crystal  symmetry  theory  formation energy referenced to the F-43m phases of MgLaZnIn and MgLaCdIn [meV per atom]
In4Cd3ZnLa4Mg4  P-43m, cubic  r²SCAN+D3(BJ)+SOC  -0.010